DFT results

When Pt₂Sc₂O₇ (Fd3̄m) is calculated with r2SCAN, the density is 8.20 g/cc, the energy relative to competing phases is -57 meV atom⁻¹ and the cohesive energy Ec is 5.72 eV per atom.

We ran r2SCAN on LiNbO3-type MgTiO3 (R3c) and found that its density is 3.92 g/cc, its energy relative to competing phases is 21 meV atom⁻¹ and its cohesive energy Ec is 6.20 eV per atom. In experiments on MgTiO3 (R-3), the density is 3.91 g/cm³ (298 K).

We ran r2SCAN-D4 on LAU-type SiGeO₄ containing 2 bridging CF₂ groups and found that its density is 2.61 g/cc.

When Ti₂Ge₂SbSe (P4/nmm) is calculated with r2SCAN, the density is 6.82 g/cc, the energy relative to competing phases is 25 meV atom⁻¹, the cohesive energy Ec is 4.35 eV per atom and the density of states at the Fermi level is 0.28 per eV per atom.

We ran r2SCAN on Ac₂O₂(SO₄) (C2/c) and found that its density is 7.13 g/cc, its energy relative to competing phases is -126 meV atom⁻¹ and its cohesive energy Ec is 5.96 eV per atom.

When antiperovskite Ca3PbO (Pm-3m) is calculated with r2SCAN, the density is 5.04 g/cc, the energy relative to competing phases is -47 meV atom⁻¹ and the cohesive energy Ec is 4.15 eV per atom.

When ordered In₀.₅Al₀.₅F₃ (R3̄) is calculated with r2SCAN, the density is 4.25 g/cc, the energy relative to competing phases is 0 meV atom⁻¹ and the cohesive energy Ec is 4.75 eV per atom.

When monoclinic GaAlO₃ is calculated with r2SCAN+rVV10, the density is 4.92 g/cc, the energy relative to competing phases is 6 meV atom⁻¹ and the cohesive energy Ec is 5.82 eV per atom.

When Al₂TeO₆ (P3̄1m) is calculated with r2SCAN+rVV10, the density is 5.56 g/cc, the energy relative to competing phases is 85 meV atom⁻¹ and the cohesive energy Ec is 5.38 eV per atom.

We ran r2SCAN+rVV10 on KBeAs (P4/nmm) and found that its density is 3.27 g/cc and its cohesive energy Ec is 3.10 eV per atom.

We ran rev-vdW-DF2 on Pb₆PtI₁₄ (P1̄) and found that its density is 6.10 g/cc and its energy relative to competing phases is 39 meV atom⁻¹.

When La₂RuPd (Amm2) is calculated with r2SCAN, the density is 8.25 g/cc, the energy relative to competing phases is 28 meV atom⁻¹, the cohesive energy Ec is 5.08 eV per atom and the density of states at the Fermi level is 0.43 per eV per atom.